Within transition-state theory on RPBE//r2SCAN+rVV10, the reaction O-H* + WF6 → O-WF5* + HF (first ligand exchange) on trimethylsilylated α-cristobalite SiO2(101), with 2.4 OSiMe3 and 2.4 OH per nm² (1.63 nm² cell) (remark: r2SCAN+rVV10 missed its lab check on barriers) is found to have a decadic logarithm of the rate of passage over the barrier (s⁻¹ per empty site) starting from gas at 1 Torr and 100 °C of -30.6, a decadic logarithm of the rate of passage over the barrier (s⁻¹ per empty site) starting from gas at 1 Torr and 200 °C of -24.1, a decadic logarithm of the rate of passage over the barrier (s⁻¹ per empty site) starting from gas at 1 Torr and 300 °C of -19.8 and a decadic logarithm of the rate of passage over the barrier (s⁻¹ per empty site) starting from gas at 1 Torr and 400 °C of -16.8.